1. α-quartz SiO2 [#154], Sc-for-Si substitution, charge 0, spin 1/2, about C1 symmetry, nucleus: Si with 4 O at 1.59 to 1.67 Å, 1.67 Å from the atom with the most spin: PBEsol on HSE06 geometries (remark: HSE06, which gave the structure, may spread the hole too far) net unpaired spin inside the atomic Voronoi polyhedron -0.006 electrons
2. diamond cubic Si [Fd-3m], Ge on Si's site next to a vacancy of Si, charge +1, spin 1/2, about Cs symmetry, nucleus: Si with 4 Si at 2.35 to 2.36 Å, 3.84 Å from the atom with the most spin, mean of 2 alike: DD-PBE0 on HSE06 geometries (remark: sensitive to the k-mesh) net unpaired spin inside the atomic Voronoi polyhedron 0.036 electrons
3. 4H-SiC, O interstitial paired with the O interstitial, 4H polytype, charge +1, spin 1/2, about Cs symmetry, nucleus: C with 4 Si at 1.87 to 1.90 Å, 2.93 Å from the atom with the most spin, mean of 2 alike: r2SCAN on HSE06 geometries (remark: this charge is never the stable one) net unpaired spin inside the atomic Voronoi polyhedron 0.023 electrons
4. β-Si3N4 [#176], B-for-Si substitution, charge 0, spin 1/2, about Cs symmetry, nucleus: Si with 4 N at 1.73 to 1.74 Å, 3.41 Å from the atom with the most spin, mean of 4 alike: HSE06 net unpaired spin inside the atomic Voronoi polyhedron 0.000 electrons, atomic p spin population ρ_p (PAW sphere) -0.001 electrons, d-projected spin magnetization within the atom's PAW sphere 0.001 electrons
5. monoclinic HfO2 [P21/c], Mg on Hf's site next to N on O's site, charge +2, spin 1/2, on the O site with 3 Hf at a mean 2.08 Å, about C1 symmetry, nucleus: Hf with 7 O at 2.03 to 2.44 Å, 3.51 Å from the atom with the most spin: DD-PBE0 on HSE06 geometries net unpaired spin inside the atomic Voronoi polyhedron 0.004 electrons
6. zinc-blende SiGe [#216], C interstitial, an ordered alloy, charge -1, spin 1/2, about Cs symmetry, nucleus: Ge with 4 Si at 2.42 to 2.51 Å, 3.45 Å from the atom with the most spin: PBEsol on HSE06 geometries net unpaired spin inside the atomic Voronoi polyhedron 0.032 electrons
7. InGaZnO4 [#10], Li-for-Zn substitution paired with a F-for-O substitution, Ga and Zn ordered in rows, charge +1, spin 1/2, on the O site with 3 In and 1 Zn at a mean 2.12 Å, about Cs symmetry, nucleus: F with 1 Li at 2.08 Å and 3 In at 2.28 to 2.32 Å, part of the defect, 2.83 Å from the atom with the most spin: PBEsol on HSE06 geometries net unpaired spin inside the atomic Voronoi polyhedron 0.003 electrons